Calculated properties

Q: What does hybrid DFT (HSE06) give for BiLuO8V2 in I-4?
A: The electron effective mass is 2.05 m₀.

Task: estimate the MN15-L result for CaMg2P2 in P-3m1.
Answer: electron effective mass 0.45 m₀

Q: What does hybrid DFT (HSE06) give for Au2GeS4Zn in I-4?
A: The electron effective mass is 0.13 m₀.

Q: What does HISS give for AuIrO2 in P63/mmc?
A: The electron effective mass is 0.72 m₀.

Q: What does DFT (r2SCAN) give for diarsenic pentaselenide in Fdd2 (remark: doubtful)?
A: The electron effective mass is 1.17 m₀.

Q: What does DFT (LDA) give for InGaAt6 in C2 (remark: doubtful)?
A: The electron effective mass is 0.10 m₀.

Q: What does N12 give for Na2TlInBr4 in P2/m (remark: doubtful)?
A: The electron effective mass is 0.59 m₀.

Task: estimate the DFT (PBEsol) result for Al2Ca2Ga2S5Se3 in P1 (remark: doubtful: this method may have relaxed the cell to another structure than the given one).
Answer: electron effective mass 0.55 m₀

Q: What does mBEEF give for F6Ra2Zn in P-3m1?
A: The electron effective mass is 0.43 m₀.

Task: estimate the hybrid DFT (HSE06) result for Al2As4Ga3Sb in R3m.
Answer: electron effective mass 0.08 m₀

Q: What does DFT (PBEsol) give for Al3GaS4Se2 in Cm?
A: The electron effective mass is 0.43 m₀.

Q: What does TASK give for BeNaP in P-6m2 (remark: doubtful)?
A: The electron effective mass is 0.70 m₀.